DFT results

1. As2 Cs2 Mn1 in Cmcm: DFT-PBE net magnetic moment 0.7 μB/atom